{"formula": "WVS2Te2", "sg": "P3m1", "case": "I substituting for Te (next to 3 V), 1 in 8", "xc": "WC", "remark": "doubtful: it includes the strain energy of another functional's geometry", "substitution energy [eV]": -0.23}
{"formula": "ordered In0.5Ga0.5Sb", "sg": "#160", "case": "Te_Sb (next to 4 In), 25% Te", "xc": "PBE+D3(BJ)", "remark": "doubtful", "density of states within about 0.4 eV of the Fermi level [states/eV per atom]": 0.341}
{"formula": "PdNiSi2", "sg": "#31", "case": "(100) facet, 8.5 Å film", "xc": "DFT-PBEsol", "mean distance to the nearest neighbour [Å]": 2.295, "distance between the film's outermost nuclei [Å]": 6.721, "shortest distance between two atoms [Å]": 2.211}
{"formula": "B1 PbSe", "case": "(110) facet, 4.3 Å film", "xc": "HSEsol", "calculated band gap [eV]": 2.13, "lab value": "bulk PbSe (cubic, Fm-3m): band gap = 0.28 eV (298 K)"}